r2SCAN meta-GGA gives Ni4H3 (space group I4/mmm) a cell volume per atom of 6.9 Å³ per atom. r2SCAN+rVV10 predicts that AlGaGe2TeSe (space group R3m) has a magnetic moment per atom of 0.00 Bohr magnetons per atom. r2SCAN meta-GGA gives the (1-10) surface of Mn11Fe2Co25 (space group P-1) an electron work function of 4.31 eV. a hydrogen-like model (on r2SCAN's band mass) gives F replacing O in Cd3B2O6 (space group Pnnm) (remark: a hydrogen-like estimate) a HSE06 depth of the F donor level below the CBM of 0.06 eV and a HSE06 depth of the defect's deepest level from the nearer band edge of 0.06 eV. r2SCAN meta-GGA gives Ba2WRe2O12 (space group P-1) a volumetric mass density of 5.49 g/cm3, an E_hull (compound itself excluded from the hull) of 35 meV per atom and an E_coh of 6.01 eV/atom. r2SCAN meta-GGA predicts that Pt3Ni2Ta2Sc2 (space group I4/mmm) has a bulk modulus B0 of 176 GPa. r2SCAN+rVV10 predicts that Sn2Mg2As3P (space group C2) has a formation energy of -0.40 eV/atom. r2SCAN meta-GGA gives InCsO2(101) surface (space group I-42d) an E_vac − E_VBM of 3.49 eV. r2SCAN+rVV10 predicts that GaNaGeSe4 (space group I-4) has a cell volume per atom of 27.1 Å³ per atom. r2SCAN meta-GGA gives Zn4Li3AsS8 (space group P-4) a rigidity modulus of 23 GPa and an elastic modulus of 60 GPa. r2SCAN+rVV10 gives SnGe9 (space group P-1) a rigidity modulus of 51 GPa and an elastic modulus of 122 GPa. r2SCAN+rVV10 gives PdSnIrSbS2 (space group Pca21) a bulk modulus B0 of 133 GPa. r2SCAN+rVV10 predicts that Cd19Te15Se4 (space group P3) has a volumetric mass density of 5.62 g/cm3, an E_hull (compound itself excluded from the hull) of 36 meV per atom and an E_coh of 2.45 eV/atom. r2SCAN meta-GGA predicts that GaCoMgO4 (space group Imma) has a rigidity modulus of 101 GPa and an elastic modulus of 262 GPa. r2SCAN meta-GGA predicts that Zr2ON2 (space group Ibca) has a formation energy of -2.39 eV/atom. r2SCAN+rVV10 predicts that Al2CdSiSb4 (space group I-42m) has a cell volume per atom of 29.5 Å³ per atom. r2SCAN+rVV10 gives MoSeS (space group P3m1) a volumetric mass density of 5.93 g/cm3, an E_hull (compound itself excluded from the hull) of 10 meV per atom and an E_coh of 4.77 eV/atom. r2SCAN+rVV10 predicts that TaCsO3 (space group P4mm) has a magnetic moment per atom of 0.00 Bohr magnetons per atom. r2SCAN meta-GGA gives Kurrol's salt (NaPO3) (space group P21/c) a rigidity modulus of 24 GPa and an elastic modulus of 59 GPa. r2SCAN meta-GGA predicts that InLiSi2N4 (space group Pc) has a formation energy of -1.02 eV/atom. r2SCAN+rVV10 predicts that OsAlNF6 (space group C2/m) has a cell volume per atom of 14.8 Å³ per atom. r2SCAN meta-GGA gives the (311) surface of HfSn2 (space group Fddd) (remark: on (311), next to Hf) a dissociation barrier of adsorbed H2 (r2SCAN) of 0.40 eV and a H2 dissociation TS energy (r2SCAN) of -0.09 eV. r2SCAN+U gives Mn5TiP6O24 (space group P1) a cell volume per atom of 12.2 Å³ per atom. r2SCAN meta-GGA gives TaIn6Ni12Te12(010) surface (space group P21/m) a non-dissociative CH4 adsorption energy with the r2SCAN functional of -0.47 eV.